Task: estimate the PBE+U result for Lu2CrFeO6 [P21/c].
Answer: formation energy -3.08 eV per atom

Q: What does r²SCAN give for matlockite (PbFCl) [P4/nmm] (ε_biax = -3% in the (100) plane)?
A: The energy relative to the unstrained cell is 9.287 meV/atom and the mean in-plane stress, positive in tension is -2.529 GPa.